compound  space group  system  functional  Voronoi spin population of the atom [electrons]
diamond cubic Si  Fd-3m  Hf interstitial (Hf$_\text{i}$), charge +1, spin 3/2, about Td symmetry, nucleus: Si with 4 Si at 2.34 to 2.36 Å, 4.54 Å from the atom with the most spin, mean of 12 alike  PBEsol on HSE06 geometries  0.017